First-principles data

trigonal Cu7MgS5Se3 (space group P3m1) was studied in SevenNet-0 (machine-learned potential), where its energy of formation equals -0.27 eV per atom.

rhombohedral carbon diselenide (CSe2) (space group R-3c) (under an applied pressure of 1 GPa) was studied in HSE06+D3, where its lattice constant a equals 12.27 Å, its lattice constant c equals 15.76 Å, its density equals 3.298 g/cm³, its mean distance to the nearest neighbour equals 1.685 Å and its mean distance from the Se site to its first shell of neighbours equals 1.685 Å.

Within HSE06, monoclinic CaCs2Mn2Te4 (space group C2/m) ((010) biaxial strain, ε = +1.6%) is found to have a net moment of 0.00 μB per atom.

orthorhombic SSeSi4Te2Zr4 (space group Ama2) was studied in TASK, where its density of states within about 0.4 eV of the Fermi level equals 0.152 states/eV per atom.